DFT results

We ran r²SCAN+rVV10 on Ba₄HfAs₄ [P4₂/nmc, No. 137] and found that its VBM-referenced center of mass of the occupied As 4p partial DOS is -1.30 eV. When PbHCl₃ [P1̄, No. 2] is calculated with r²SCAN+rVV10, the VBM-referenced center of mass of the occupied Cl 3p partial DOS is -1.79 eV. We ran r²SCAN+rVV10 on KPuS₂ [R3̄m, No. 166] and found that its VBM-referenced center of mass of the occupied S 3p partial DOS is -3.17 eV. When ThH₂Br₂ [R3̄m, No. 166] is calculated with r²SCAN+rVV10, the VBM-referenced center of mass of the occupied Br 4p partial DOS is -1.57 eV.